Calculated properties

Si6C5Ge in Cm
functional: DFT (PBE)
N(E) within ~0.4 eV of EF: 0.104 states/eV per atom